First-principles data

HSE06 hybrid DFT predicts that RbCN5O2 in P1 has a unit cell dimension a of 5.372 angstrom, a cell parameter along the b axis of 6.590 angstrom and a lattice constant c of 9.018 angstrom.